Ge4Si (Imma, #74), ε_biax = -2.25% in the (010) plane, all other strains zero | PET-MAD-S 1.6 (machine-learned potential) | energy relative to the unstrained cell 12.41 meV/atom | mean in-plane stress, positive in tension -4.158 GPa
Mg5ZnO6 (Cmmm), -0.5% biaxial strain in the (001) plane | LDA | energy relative to the unstrained cell 0.497 meV/atom | mean in-plane stress, positive in tension -1.736 GPa
Hf3Zr2TiN6 (Cm), +1% uniaxial strain along [100] | MACE-MPA-0 (machine-learned potential) | energy relative to the unstrained cell 1.307 meV/atom | uniaxial stress, positive in tension 3.571 GPa
A15 AuNb3, +1.5% axial strain in the [110] direction | PET-OMAD-S (machine-learned potential) | energy relative to the unstrained cell 1.479 meV/atom | uniaxial stress, positive in tension 1.820 GPa
CuGaO2 (copper gallium oxide) (R3m, #160), +1.5% (0001) biaxial strain | MACE-MPA-0 (machine-learned potential) | energy relative to the unstrained cell 4.342 meV/atom | mean in-plane stress, positive in tension 3.733 GPa
Pb8S2Se3Te3 (Pmm2, #25), -1% axial strain in the [001] direction | SevenNet-l3i5 (machine-learned potential) | energy relative to the unstrained cell 0.565 meV/atom | uniaxial stress, positive in tension -0.584 GPa
KNaAl2Te4 (I422), -3% uniaxial strain along [001] | PET-OMAD-S (machine-learned potential) | energy relative to the unstrained cell 5.350 meV/atom | uniaxial stress, positive in tension -1.947 GPa
NiIr2HfSi4 (Pm, #6), -1.6% (010) biaxial strain | PET-MAD-S 1.6 (machine-learned potential) | energy relative to the unstrained cell 5.734 meV/atom | mean in-plane stress, positive in tension -3.806 GPa
Al8Mn4Sc (I4/mmm, #139), +1% axial strain in the [100] direction | MACE-MPA-0 (machine-learned potential) | energy relative to the unstrained cell 1.028 meV/atom | uniaxial stress, positive in tension 2.231 GPa
PNbS4 (I-4, #82), ε_biax = +2% in the (001) plane, all other strains zero | PBEsol | energy relative to the unstrained cell 1.363 meV/atom | mean in-plane stress, positive in tension 0.422 GPa
In2SeS (P-3m1, #164), -4.5% (0001) biaxial strain | PET-OMAD-S+D3(BJ) (machine-learned potential) | energy relative to the unstrained cell 32.07 meV/atom | mean in-plane stress, positive in tension -4.677 GPa
AlPtMo6 (Pm-3, #200), -0.8% (110) biaxial strain | PET-OMat-S (machine-learned potential) | energy relative to the unstrained cell 2.255 meV/atom | mean in-plane stress, positive in tension -2.949 GPa
W4SeS7 (R3m, #160), +0.5% (0001) biaxial strain | PBE+D3(BJ) | energy relative to the unstrained cell 0.795 meV/atom | mean in-plane stress, positive in tension 1.426 GPa
HgZnTe2 (P-4m2), +3% biaxial strain in the (110) plane | PET-OMat-S (machine-learned potential) | energy relative to the unstrained cell 8.001 meV/atom | mean in-plane stress, positive in tension 1.245 GPa
K2GeAs2 (Ibam, #72), +3% (001) biaxial strain | MACE-MPA-0 (machine-learned potential) | energy relative to the unstrained cell 8.906 meV/atom | mean in-plane stress, positive in tension 1.357 GPa
AlBN2 (P-4m2, #115), -2% (100) biaxial strain | PBE | energy relative to the unstrained cell 13.97 meV/atom | mean in-plane stress, positive in tension -13.79 GPa
Ti3Se4 (C2/m, #12), shear strain of +1.5% between the [001] and [010] directions | PET-OMat-S (machine-learned potential) | energy relative to the unstrained cell 0.525 meV/atom | shear stress 0.583 GPa
ZrHfCl8 (P2, #3), +1% (001) biaxial strain | PET-OMAD-S+D3(BJ) (machine-learned potential) | energy relative to the unstrained cell 0.597 meV/atom | mean in-plane stress, positive in tension 0.358 GPa
VTiO4 (Pc, #7), +1% axial strain in the [001] direction | MACE-MPA-0 (machine-learned potential) | energy relative to the unstrained cell 0.606 meV/atom | uniaxial stress, positive in tension 1.880 GPa
Ga2TeSe (R3m, #160), -1.2% (0001) biaxial strain | PET-OMAD-S+D3(BJ) (machine-learned potential) | energy relative to the unstrained cell 2.218 meV/atom | mean in-plane stress, positive in tension -1.207 GPa
Ni3Co3Mg2C2 (P-4m2, #115), +1.5% (001) biaxial strain | MACE-MPA-0 (machine-learned potential) | energy relative to the unstrained cell 4.852 meV/atom | mean in-plane stress, positive in tension 4.595 GPa
Ni3Pd2PtSi3 (Amm2, #38), -1.6% (010) biaxial strain | PET-OMAD-S (machine-learned potential) | energy relative to the unstrained cell 4.640 meV/atom | mean in-plane stress, positive in tension -3.921 GPa
BiTeCl (bismuth tellurochloride) (P63mc, #186), +2% (0001) biaxial strain | LDA | energy relative to the unstrained cell 3.496 meV/atom | mean in-plane stress, positive in tension 0.971 GPa
MoHfTe4, two-dimensional (2D) nanosheet, both in-plane lattice constants changed by +0.8% | PBEsol | energy relative to the unstrained cell 1.037 meV/atom | mean in-plane stress, positive in tension 0.641 N/m
Cd4SeTe3 (P3m1, #156), +1% (0001) biaxial strain | MACE-MPA-0 (machine-learned potential) | energy relative to the unstrained cell 1.405 meV/atom | mean in-plane stress, positive in tension 0.633 GPa
AlScN2 (Cm, #8), +3% axial strain in the [001] direction | PBE | energy relative to the unstrained cell 2.571 meV/atom | uniaxial stress, positive in tension 2.542 GPa
NbTaO5 (P21/m, #11), -3.6% axial strain in the [010] direction | PET-OMat-S (machine-learned potential) | energy relative to the unstrained cell 13.20 meV/atom | uniaxial stress, positive in tension -8.115 GPa
Al2GaScN4 (P4mm, #99), -2% axial strain in the [100] direction | PBEsol | energy relative to the unstrained cell 5.317 meV/atom | uniaxial stress, positive in tension -9.132 GPa
AlIn3Sc2N6 (Amm2, #38), -1.5% axial strain in the [010] direction | PBEsol | energy relative to the unstrained cell 2.002 meV/atom | uniaxial stress, positive in tension -3.657 GPa
Sn2NiCu3Ag2 (Pm, #6), +3% (100) biaxial strain | PET-OMat-S (machine-learned potential) | energy relative to the unstrained cell 6.982 meV/atom | mean in-plane stress, positive in tension 2.255 GPa
LaTaO4 (lanthanum tantalate) (I-4m2, #119), +0.5% axial strain in the [110] direction | PBEsol | energy relative to the unstrained cell 0.113 meV/atom | uniaxial stress, positive in tension 0.489 GPa
Cs2RbAsBr6 (Fm-3m), +0.5% biaxial strain in the (001) plane | PET-OMat-S (machine-learned potential) | energy relative to the unstrained cell 0.215 meV/atom | mean in-plane stress, positive in tension 0.160 GPa